Calculated properties

DD-r²SCAN gives the Y–Mg complex (Y$_{\mathrm{Al}}$–Mg$_{\mathrm{Al}}$) in corundum (Al$_{2}$O$_{3}$) (charge-state-specific ground-state geometry) (remark: the supercell may bias an open shell's anisotropy; not checked against measurements) a dE_f/dε_∥ ((001) biaxial strain, tension positive, charge state +1, E$_{F}$ = E$_{VBM}$) of -556 meV/%, a strain sensitivity of the defect formation energy under [100] uniaxial tensile stress, signed minimum over orientations (q = +1, Fermi level at VBM) of -247 meV/% and an upper limit over orientations of the formation energy vs. tensile strain slope, uniaxial stress along [100], charge +1, Fermi energy at the valence band edge of -158 meV/%. DD-r²SCAN predicts that the Zr–F complex (Zr$_{\mathrm{Hf}}$–F$_{\mathrm{O}}$) in ferroelectric orthorhombic HfO$_{2}$ (charge-state-specific ground-state geometry) (remark: the supercell may bias an open shell's anisotropy; not checked against measurements) has a rate of change of formation energy with (001) in-plane biaxial tensile strain at charge 0 of -50 meV/% and a strain coefficient of the formation energy for uniaxial stress along [100], tension positive, charge state q = 0 of 3 meV/%. HSEsol predicts that Zn on In's site next to interstitial H in bixbyite In2O3 (space group Ia-3) (in its lowest form at each charge) (remark: the supercell may bias an open shell's anisotropy; not checked against measurements) has a minimum dE_f/dε over defect orientations for biaxial tensile strain in the (001) plane, q = +1, E$_{F}$ at the VBM of -32 meV/%, a maximum dE_f/dε over defect orientations for biaxial tensile strain in the (001) plane, q = +1, E$_{F}$ at the VBM of 61 meV/%, a strain sensitivity of the defect formation energy under [110] uniaxial tensile stress, signed minimum over orientations (q = +1, Fermi level at VBM) of -19 meV/% and an upper limit over orientations of the formation energy vs. tensile strain slope, uniaxial stress along [110], charge +1, Fermi energy at the valence band edge of 38 meV/%. DD-r²SCAN gives the Zr–N complex (Zr$_{\mathrm{La}}$–N$_{\mathrm{O}}$) in hexagonal La$_{2}$O$_{3}$ (space group P$\bar{3}$m1) (charge-state-specific ground-state geometry) (remark: the supercell may bias an open shell's anisotropy; not checked against measurements) a dE_f/dε_∥ ((001) biaxial strain, tension positive, charge state +3, E$_{F}$ = E$_{VBM}$) of 13 meV/%, a strain sensitivity of the defect formation energy under [100] uniaxial tensile stress, signed minimum over orientations (q = +3, Fermi level at VBM) of -23 meV/% and an upper limit over orientations of the formation energy vs. tensile strain slope, uniaxial stress along [100], charge +3, Fermi energy at the valence band edge of 27 meV/%.